PBEsol ΔSCF on HSE06 geometries run on SiO₂ on (11̄00) GaN, Ga atom (bonded to 3 N at 1.96 to 1.97 Å and 1 Ga at 2.85 Å; 1.9 Å from the defect's centre; 3.7 Å into the GaN from the interface) at an N vacancy (charge 0; spin moment 1 μB; 4.4 Å into the GaN from the interface) in a stack (remark: atoms' shifts narrowly missed their lab check; one small model of the interface) finished: initial-state component of the Ga 2p binding-energy shift, referenced to the average peak position inside the pristine GaN = 0.27 eV, contribution of final-state effects to the gallium 2p XPS peak shift from the mean position inside the GaN without the defect = -0.50 eV